Simulation summary

Crystal, System, Functional, Remark, Result
"GaN(10-10), with one F on each top Ga and one H on each top N", "etch step *NH + HBr(g) → Br (on 1 Ga) + *NH-H (HBr splitting its H-Br bond), 0.99 nm² cell", RPBE//r2SCAN+rVV10, not checked against measurements, adsorption energy before reaction (negative if bound) 0.00 eV; reaction energy (from the separated reactants to the product) 1.63 eV
non-crystalline SiO₂ with 4.1 F atoms per square nanometre, "etch step (*O)2SiF2 + Cl(g) → (*O)SiClF2 + *O• (Cl• breaking the Si-O back bond, from the Si side; once the site has reacted with 1 HF), at a site where one Si atom starts bonded to F at 1.56, F at 1.57, O at 1.60, O at 1.60 Å, 1.45 nm² cell", ωB97M-V//r2SCAN+rVV10 with a CCSD(T) cluster correction, "not checked against measurements; one patch of a glass that a learned potential made; one site of one small amorphous model; the surface is metastable, as it has a lower form; without the halogen atom's spin-orbit coupling", adsorption energy before reaction (negative if bound) -0.16 eV; reaction energy (from the separated reactants to the product) 1.39 eV
clean Si(001)-(2×1) with rebonded SB steps, "reaction SiH2Cl2(g) → SiHCl2* + H* (dissociative adsorption) at the two atoms of the upper terrace's last dimer (bare Si and bare Si), 4.73 nm² cell", HSE06-D3(BJ)//r2SCAN+rVV10, "not checked against measurements; the steps were kept buckled, though a level form with spins is lower in some methods", adsorption energy before reaction (negative if bound) -0.71 eV; reaction energy (from the separated reactants to the product) -2.37 eV
hydroxylated m-HfO₂(1̄11) with 2.3 terminal and 2.3 bridging OH groups per nm², "reaction O-H* + SiMe3(NC4H8) → O-SiMe3* + pyrrolidine (first ligand exchange), 1.31 nm² cell", ωB97M-V//r2SCAN+rVV10, not checked against measurements, "adsorption energy before reaction (negative if bound) -1.50 eV; reaction energy (from the separated reactants to the separated products) -1.06 eV; reaction energy (from the separated reactants to the adsorbed products, before desorption) -1.69 eV; desorption energy of the gaseous product 0.64 eV"
a-InGaZnO₄ with 6.9 OH/nm², "reaction O-InCl2* + H2O → O-InCl(OH)* + HCl (co-reactant's ligand exchange; following O-H* + InCl3 → O-InCl2* + HCl; the grafted In is bonded to three O of the surface), 1.16 nm² cell", r2SCAN+rVV10, not checked against measurements; one patch of a glass that a learned potential made, adsorption energy before reaction (negative if bound) -1.15 eV; reaction energy (from the separated reactants to the separated products) 0.57 eV
Si₀.₅Ge₀.₅(100)-(2×1) with one F per dimer atom, "etch step F2(g) → F (on a further Ge and a further Si) + F (on the site's own Si), with the surface's Ge-Si parted (the first reaction of F2 near the Si-Ge dimer bond of (*Ge)2(*GeF)SiF), at a site where one Ge atom starts bonded to F at 1.74, Si at 2.40, Si at 2.41, Si at 2.46 Å, 1.22 nm² cell", HSE06-D3(BJ)//r2SCAN+rVV10, not checked against measurements; one random arrangement of the alloy, adsorption energy before reaction (negative if bound) 0.00 eV; reaction energy (from the separated reactants to the product) -6.61 eV
β-Si3N4(0001) with 6.0 NH2 and 6.0 NH per nm², "etch step (*N)2(*NH)SiH + H2O(g) → (*N)2SiH(OH)···*NH2 (H2O adding across the Si-N back bond (to *NH)), 1.50 nm² cell", rev-vdW-DF2//r2SCAN+rVV10, not checked against measurements, adsorption energy before reaction (negative if bound) -0.39 eV; reaction energy (from the separated reactants to the product) 0.47 eV
YF₃(010), "ligand transfer F* + SiHCl(CH3)2 → Cl* + SiHF(CH3)2, which hands Cl to a top Y atom (originally bonded to 8 F), 1.66 nm² cell", HSE06-D3(BJ)//r2SCAN+rVV10, not checked against measurements, "adsorption energy before reaction (negative if bound) -0.65 eV; reaction energy (from the separated reactants to the separated products) -0.30 eV; reaction energy (from the separated reactants to the adsorbed products, before desorption) -1.03 eV; desorption energy of the gaseous product 0.74 eV"
Ru(0001) with a 0.25 ML p(2×2) O overlayer in hcp hollow sites, "reaction H2 → H* + H* (dissociative adsorption), 1.01 nm² cell", rev-vdW-DF2//r2SCAN+rVV10, not checked against measurements, "adsorption energy before reaction (negative if bound) -0.54 eV; reaction energy (from the separated reactants to the product) -0.56 eV; reaction energy (from the separated reactants to the product, at the best site found) -0.69 eV"
"hydroxyl-terminated α-Al₂O₃(0001), 15.3 bridging OH per nm²", "reaction O-H* + Ta(NMe2)5 → O-Ta(NMe2)4* + HNMe2 (first ligand exchange), 1.37 nm² cell", ωB97M-V//r2SCAN+rVV10, not checked against measurements, "adsorption energy before reaction (negative if bound) -0.98 eV; reaction energy (from the separated reactants to the separated products, at the best site found) -1.02 eV; reaction energy (from the separated reactants to the adsorbed products, before desorption) 0.18 eV"
bare ZrN(100), "etch step *NH + HBr(g) → Br (on 1 Zr) + *NH-H (HBr splitting its H-Br bond; once the site has reacted with 1 HBr), 1.36 nm² cell", rev-vdW-DF2//r2SCAN+rVV10, not checked against measurements, adsorption energy before reaction (negative if bound) -0.73 eV; reaction energy (from the separated reactants to the product) -1.96 eV
otherwise hydrogen-covered (0001̄) face of 4H-SiC with bilayer steps, "reaction H2(g) + Cl* → H* + HCl(g) (exchange with a surface group; the two bonds swap partners) at a surface Si atom at a step's edge, a neighbouring Si bears H, 2.62 nm² cell", RPBE//r2SCAN+rVV10, not checked against measurements, "adsorption energy before reaction (negative if bound) 0.01 eV; reaction energy (from the separated reactants to the separated products) 0.66 eV; reaction energy (from the separated reactants to the adsorbed products, before desorption) 0.63 eV; desorption energy of the gaseous product 0.03 eV"
fluorinated β-Ga₂O₃ (010) surface with an F coverage of 11.6 nm⁻², "ligand transfer F* + AlCl(CH3)2 → Cl* + AlF(CH3)2, which hands Cl to a top Ga atom (originally bonded to 3 F and 2 O; already with 2 Cl in place of as many F), 1.37 nm² cell", r2SCAN+rVV10, "not checked against measurements; the surface is metastable, as it has a lower form", adsorption energy before reaction (negative if bound) -2.17 eV
bare wurtzite ZnO(10-10), "ligand transfer O* + SOCl2 → O-SOCl* + Cl*, which hands Cl to a top Zn atom (originally bonded to 3 O), 1.34 nm² cell", r2SCAN+rVV10, not checked against measurements, "adsorption energy before reaction (negative if bound) -1.06 eV; reaction energy (from the separated reactants to the product) -3.00 eV; reaction energy (from the separated reactants to the product, at the best site found) -3.11 eV"
hydroxylated monoclinic ZrO₂(1̄11) with 4.5 bridging OH/nm², "reaction O-H* + ZrCp(NMe2)3 → O-Zr(NMe2)3* + CpH (first ligand exchange), 1.33 nm² cell", RPBE//r2SCAN+rVV10, not checked against measurements; a more strongly bound state lies off this path, adsorption energy before reaction (negative if bound) 1.26 eV
clean Si(001)-2×1, "reaction GeH4(g) → GeH3* + H* (dissociative adsorption; GeH3 goes to the Ga atom and H to the Si atom) at the two atoms of one dimer (bare Si and bare Ga), 2.36 nm² cell", RPBE//r2SCAN+rVV10, not checked against measurements, adsorption energy before reaction (negative if bound) 0.05 eV; reaction energy (from the separated reactants to the product) -1.11 eV
otherwise H-passivated Ge(110) surface, "reaction Si3H8(g) → SiH(SiH3)2* + H* (dissociative adsorption) at two bonded surface atoms (bare Ge and bare Ge), 1.36 nm² cell", RPBE//r2SCAN+rVV10, not checked against measurements, adsorption energy before reaction (negative if bound) 0.31 eV; reaction energy (from the separated reactants to the product) -0.64 eV
"fluorinated anatase TiO₂(101), with 10.3 F per nm²", "ligand transfer F* + SiCl4 → Cl* + SiFCl3, which hands Cl to a top Ti atom (originally bonded to 4 O and 2 F), 1.16 nm² cell", RPBE//r2SCAN+rVV10, not checked against measurements, "adsorption energy before reaction (negative if bound) 0.25 eV; reaction energy (from the separated reactants to the separated products) -0.15 eV; reaction energy (from the separated reactants to the adsorbed products, before desorption) 0.15 eV; desorption energy of the gaseous product -0.29 eV"
clean mixed-dimer InP(001)-(2×4) surface, "reaction Zn(CH3)2(g) → ZnCH3* + CH3* (dissociative adsorption; ZnCH3 goes to the P atom and CH3 to the In atom) at the two atoms of one dimer (bare In and bare P), 2.77 nm² cell", ωB97M-V//r2SCAN+rVV10, not checked against measurements, adsorption energy before reaction (negative if bound) -0.59 eV; reaction energy (from the separated reactants to the product) -1.19 eV
"alpha-AlF₃ (011̄2), 5-fold coordinated site", "ligand transfer F* + BBr3 → Br* + BFBr2, which hands Br to a top Al atom (originally bonded to 5 F), 1.92 nm² cell", HSE06-D3(BJ)//r2SCAN+rVV10, not checked against measurements, "adsorption energy before reaction (negative if bound) -1.10 eV; reaction energy (from the separated reactants to the adsorbed products, before desorption) -1.32 eV"